{"compound": "reaction BN(C(CH3)(NCH(CH3)2))(CH(CH3)2)* → iPr-amd* + B* on Cu(111)", "system": "iPr-amd: N,N'-diisopropylacetamidinate", "method": "rev-vdW-DF2", "stretched B-N bond length in the TS geometry (bond breaking) [angstrom]": 2.53, "ν‡ (magnitude of the imaginary frequency, fixed slab) [cm⁻¹]": 65, "net Bader charge of the adsorbate at the transition state [e]": -0.41, "change in forward activation energy on including zero-point energy [eV]": -0.06}
{"compound": "B–N bond cleavage in adsorbed BN, leaving B* and N*, on tetragonal WSi₂(112) with Si termination", "method": "rev-vdW-DF2", "remark": "the surface itself rearranges", "stretched B-N bond length in the TS geometry (bond breaking) [angstrom]": 2.10, "ν‡ (magnitude of the imaginary frequency, fixed slab) [cm⁻¹]": 331, "net Bader charge of the adsorbate at the transition state [e]": -2.69, "change in forward activation energy on including zero-point energy [eV]": -0.05}
{"compound": "cleavage of adsorbed BN(C(CH₃)(NCH₃))(CH₃) into surface-bound N,N'-dimethylacetamidinate and B* on the (111) face of iridium", "system": "Me-amd: N,N'-dimethylacetamidinate", "method": "rev-vdW-DF2", "stretched B-N bond length in the TS geometry (bond breaking) [angstrom]": 2.70, "ν‡ (magnitude of the imaginary frequency, fixed slab) [cm⁻¹]": 58, "net Bader charge of the adsorbate at the transition state [e]": 0.25, "change in forward activation energy on including zero-point energy [eV]": -0.05}
{"compound": "the reaction BN* → B* + N* on Si-terminated C54-TiSi2(111)", "method": "rev-vdW-DF2", "remark": "the surface itself rearranges; the barrier may be too low, as DFT didn't follow the whole path", "stretched B-N bond length in the TS geometry (bond breaking) [angstrom]": 2.39, "ν‡ (magnitude of the imaginary frequency, fixed slab) [cm⁻¹]": 255, "net Bader charge of the adsorbate at the transition state [e]": -3.41, "change in forward activation energy on including zero-point energy [eV]": -0.05}
{"compound": "splitting of BH₂N(CH₃)₂* into co-products N(CH₃)₂* and BH₂* on the (321) face of molybdenum", "method": "rev-vdW-DF2", "stretched B-N bond length in the TS geometry (bond breaking) [angstrom]": 2.25, "ν‡ (magnitude of the imaginary frequency, fixed slab) [cm⁻¹]": 307, "net Bader charge of the adsorbate at the transition state [e]": -0.84, "change in forward activation energy on including zero-point energy [eV]": -0.11}
{"compound": "splitting of BH₂N(CH₃)₂* into co-products N(CH₃)₂* and BH₂* on the (110) face of tungsten", "method": "rev-vdW-DF2", "remark": "the barrier may be too low, as DFT didn't follow the whole path", "stretched B-N bond length in the TS geometry (bond breaking) [angstrom]": 2.38, "ν‡ (magnitude of the imaginary frequency, fixed slab) [cm⁻¹]": 236, "net Bader charge of the adsorbate at the transition state [e]": -0.93, "change in forward activation energy on including zero-point energy [eV]": -0.13}
{"compound": "dissociation of BHN(C(CH₃)(NCH₃))(CH₃)* into Me-amd* and BH* on Ru(0001)", "system": "Me-amd: N,N'-dimethylacetamidinate", "method": "rev-vdW-DF2", "stretched B-N bond length in the TS geometry (bond breaking) [angstrom]": 2.07, "ν‡ (magnitude of the imaginary frequency, fixed slab) [cm⁻¹]": 250, "net Bader charge of the adsorbate at the transition state [e]": -0.28, "change in forward activation energy on including zero-point energy [eV]": -0.03}